First-principles data

MgAl₂O₄ glass, reaction Al-O + H2O → Al-OH + H-O of one molecule with one Al-O bond, mean over 2 typical bonds | rev-vdW-DF2 on r2SCAN+rVV10 geometries (remark: barely checked against measurements; a learned potential made the glass; probably about 0.2 eV too low, to judge by coupled cluster on molecules; the search is unsure in glasses with a metal; many such bonds gave no path; the molecule may have easier ways to react; at some sites the attacked bond doesn't fully break; at some sites a higher saddle may lie on the way) | transition-state energy (relative to the free gas and the empty glass) 1.83 eV
gaseous CrO3, name: chromium trioxide | ωB97X-D3(BJ) | zero-point energy 0.265 eV
CH₃C(O)CHC(CH₂)O* → CH₂C(O)CHC(CH₂)O* + H* on Pt(111) | harmonic transition-state theory on RPBE//rev-vdW-DF2 | log10 of the forward rate constant in s⁻¹ (200 °C) 0.9 | log10 of the forward rate constant in s⁻¹ (300 °C) 2.9 | log10 of the forward rate constant in s⁻¹ (400 °C) 4.3 | log10 of the backward rate constant in s⁻¹ (300 °C, per site at unit coverages) 5.7
wurtzite GaN, Ge_Ga–Hᵢ, in its lowest form at each charge | DFT-r2SCAN (remark: the pair may not be bound; not checked against measurements) | relaxation volume (charge +2, Fermi level at the valence band top) 7.3 Å³ | relaxation volume (charge +2, Fermi level at the conduction band bottom) 18.8 Å³ | slope of the formation energy with tensile biaxial strain in the (001) plane (charge +2, Fermi level at the valence band top) -158 meV/% | slope of the formation energy with tensile strain under uniaxial stress along [100] (charge +2, Fermi level at the valence band top, minimum over orientations) -54 meV/% | slope of the formation energy with tensile strain under uniaxial stress along [100] (charge +2, Fermi level at the valence band top, maximum over orientations) -52 meV/%
single Ru atom on free-standing monolayer 1H-WSe₂ with a V_WSe3 vacancy complex (one W and three neighbouring Se, cut from the upper face), at the transition state for passing through | r2SCAN+rVV10 | height above the sheet's mid-plane -0.13 Å | Bader charge of Ru 0.05 e | Hirshfeld moment of Ru 0.70 μB | net spin moment 0 μB | shortest Ru-Se distance 2.32 Å | shortest Ru-W distance 2.58 Å
bare TiN(100) surface, reaction [C2H2N3]* + MoCl5 → Cl* + [C2H2N3]MoCl4* at a full inhibitor layer of 1,2,4-triazole (bound by triazole → C2H2N3* + ½ H2; 5.6 per nm²), 1.78 nm² cell, gas at 10 Pa | transition-state theory on rev-vdW-DF2//r2SCAN+rVV10 (remark: not checked against measurements; from a constrained structure, not a true saddle; its electronic state is in doubt; with estimated vibrations) | log10 of the rate constant of the reaction from the adsorbed state in s⁻¹ (400 °C) -24.4
surface-fluorinated α-Al₂O₃(0001), 15.3 F nm⁻², top Al atom (originally bonded to 3 O and 3 F) carrying 2 I (the surface has 2 F fewer), 1.37 nm² cell | r2SCAN+rVV10 | Bader charge of the Al atom 2.42 e | total Bader charge of the ligands -1.42 e | outward displacement of the Al atom 2.10 Å | length of the Al atom's shortest bond to the surface 1.73 Å | number of the Al atom's remaining bonds to the surface 2
a-Si₃N₄ with 4.3 NH₂/nm² and 4.3 NH/nm², MoO2Cl2 adsorbed on a full inhibitor layer of acetic acid (bound by AcOH + NH2* → C2H3O2* + NH3; 4.3 per nm²), less one molecule per cell,, 1.16 nm² cell | transition-state theory on r2SCAN+rVV10 (remark: not checked against measurements; one patch of a glass that a learned potential made; the slab has a lower form; with estimated vibrations) | Arrhenius activation energy of molecular desorption (400 °C) 1.30 eV | log10 of the prefactor of molecular desorption in s⁻¹ (400 °C) 17.6 | log10 of the rate constant of molecular desorption in s⁻¹ (250 °C) 5.0 | log10 of the rate constant of molecular desorption in s⁻¹ (400 °C) 7.9 | log10 of the rate constant of molecular desorption in s⁻¹ (550 °C) 9.6